{"compound": "L12 VRh3", "system": "+1.5% [111] uniaxial strain, lateral dimensions fixed", "method": "DFT (r2SCAN)", "DOS within ~0.2 eV of EF [states/eV per atom]": 0.566, "average Fermi velocity [10⁵ m/s]": 5.026, "E(ε) − E(0) [meV atom⁻¹]": 5.104, "uniaxial stress (tension positive) [GPa]": 7.918}